{"formula": "CoAg2Cu", "sg": "Pmm2", "case": "Mn substituting for Cu, 25% Mn", "xc": "HSEsol", "highest spin moment of any atom [Bohr magnetons]": 4.418}
{"formula": "SC16 gallium arsenide", "case": "point defect C_As, 12.5% C doping", "xc": "optB88-vdW", "calculated energy gap between occupied and unoccupied states [eV]": 0.000}